| Formula | Symmetry | Case | Theory | Remark | Principal ²⁷Al hyperfine coupling of smallest magnitude [MHz] | Aluminum-27 A-tensor principal value ranked second by magnitude [MHz] | Largest-magnitude principal component of A(²⁷Al) [MHz] |
|---|---|---|---|---|---|---|---|
| α-Al2O3 | R-3c | Hf–O complex (Hf_Al–O_i), charge 0, spin 1/2, about C1 symmetry, nucleus: Al with 6 O at 1.83 to 2.03 Å, 1.91 Å from the atom with the most spin | DFT-HSE06 | this charge is never the stable one; the isotropic part lacks core polarization | -10.2 | -12.6 | -13.0 |
| wurtzite AlN | P63mc | Zn–Zn complex (Zn_Al–Zn_Al), charge +1, spin 3/2, about Cs symmetry, nucleus: Al with 4 N at 1.87 to 1.91 Å, 1.91 Å from the atom with the most spin, mean of 2 alike, the lower in isotropic coupling's size of 2 such | DFT-HSE06 | the isotropic part lacks core polarization | -6.93 | -7.96 | -8.01 |